{"formula": "TiSi", "sg": "Pnma", "case": "Be migration by the vacancy mechanism, on Si's site, paired with a vacancy of Si, axes b < c < a", "xc": "optB86b-vdW on r2SCAN geometries", "remark": "the same calculation in r2SCAN missed its lab check", "diffusion activation energy at constant vacancy concentration [eV]": 2.68}
{"formula": "cubic TaC", "sg": "Fm-3m", "case": "In diffusing by the vacancy mechanism, substitutional on the C site, paired with V_C", "xc": "PBEsol on r2SCAN geometries", "remark": "the same calculation in r2SCAN missed its lab check", "diffusion activation energy at constant vacancy concentration [eV]": 2.97}
{"formula": "cubic IrAl", "sg": "Pm-3m", "case": "Zr diffusing by the vacancy mechanism, substitutional on the Al site, paired with V_Al", "xc": "RPBE on r2SCAN geometries", "remark": "the same calculation in r2SCAN missed its lab check", "diffusion activation energy at constant vacancy concentration [eV]": 2.76}
{"formula": "hexagonal TaN", "sg": "P-62m", "case": "Fe diffusing by the vacancy mechanism, substitutional on the Ta site, paired with V_Ta", "xc": "RPBE on r2SCAN geometries", "remark": "the same calculation in r2SCAN missed its lab check; may not be converged with the cell's size", "diffusion activation energy at constant vacancy concentration [eV]": 3.65}
{"formula": "cubic AuAl₂", "sg": "Fm-3m", "case": "W diffusing by the vacancy mechanism, substitutional on the Al site, paired with V_Al", "xc": "RPBE on r2SCAN geometries", "remark": "the same calculation in r2SCAN missed its lab check", "diffusion activation energy at constant vacancy concentration [eV]": 1.18}
{"formula": "hexagonal TaB₂", "sg": "P6/mmm", "case": "Ti diffusing by the vacancy mechanism, substitutional on the Ta site, paired with V_Ta", "xc": "PBEsol on r2SCAN geometries", "remark": "the same calculation in r2SCAN missed its lab check", "diffusion activation energy at constant vacancy concentration [eV]": 6.55}
{"formula": "hexagonal HfB₂", "sg": "P6/mmm", "case": "Li diffusing by the vacancy mechanism, substitutional on the Hf site, paired with V_Hf", "xc": "RPBE on r2SCAN geometries", "remark": "the same calculation in r2SCAN missed its lab check; may not be converged with the cell's size", "diffusion activation energy at constant vacancy concentration [eV]": 5.22}
{"formula": "cubic TiN", "sg": "Fm-3m", "case": "In diffusing by the vacancy mechanism, substitutional on the N site, paired with V_N", "xc": "PBEsol on r2SCAN geometries", "remark": "the same calculation in r2SCAN missed its lab check; an upper bound", "diffusion activation energy at constant vacancy concentration [eV]": 3.01}
{"formula": "ZrC", "sg": "Fm-3m", "case": "Ag migration by the vacancy mechanism, on Zr's site, paired with a vacancy of Zr", "xc": "PBEsol on r2SCAN geometries", "remark": "the same calculation in r2SCAN missed its lab check; a lower resting form isn't counted; an upper bound; a lower path may be missing", "diffusion activation energy at constant vacancy concentration [eV]": 1.14}
{"formula": "hexagonal MoC", "sg": "P-6m2", "case": "Ge diffusing by the vacancy mechanism, substitutional on the Mo site, paired with V_Mo", "xc": "r²SCAN", "remark": "this method missed its lab check", "diffusion activation energy at constant vacancy concentration [eV]": 1.98}
{"formula": "orthorhombic IrSi", "sg": "Pnma", "case": "Cd diffusing by the vacancy mechanism, Si-site species + V_Si pair, cell setting with b < a < c", "xc": "RPBE on r2SCAN geometries", "remark": "the same calculation in r2SCAN missed its lab check; an upper bound", "diffusion activation energy at constant vacancy concentration [eV]": 0.87}
{"formula": "hexagonal VN", "sg": "P-6m2", "case": "La diffusing by the vacancy mechanism, on the V sublattice, in a pair with one V vacancy", "xc": "optB86b-vdW on r2SCAN geometries", "remark": "the same calculation in r2SCAN missed its lab check; a structure wasn't relaxed in its final electronic state", "diffusion activation energy at constant vacancy concentration [eV]": 1.27}